Simulation summary

- BiSnPd4 (F-43m, No. 216), fixed Ag4SnBi cell: r2SCAN meta-GGA density of states within about 0.2 eV of the Fermi level 1.063 states/eV per atom
- AlB4N4P (R3m, No. 160): DFT (PBEsol) density of states within about 0.2 eV of the Fermi level 0.051 states/eV per atom, shear modulus (Hill average) 172.7 GPa, Young's modulus (Hill average) 422.7 GPa, elastic constant C11 472.3 GPa, elastic constant C12 127.2 GPa, elastic constant C13 109.1 GPa
- In4CuAu (P4/mmm, No. 123), +1% biaxial strain parallel to (110), zero out-of-plane strain: r2SCAN meta-GGA density of states within about 0.2 eV of the Fermi level 0.330 states/eV per atom, energy relative to the unstrained cell 2.085 meV/atom, mean in-plane stress, positive in tension 1.533 GPa
- cubic Laves phase Cr2Nb, uniaxially strained by -0.8% along [001]: r2SCAN meta-GGA density of states within about 0.2 eV of the Fermi level 0.995 states/eV per atom, energy relative to the unstrained cell 0.358 meV/atom, uniaxial stress, positive in tension -1.069 GPa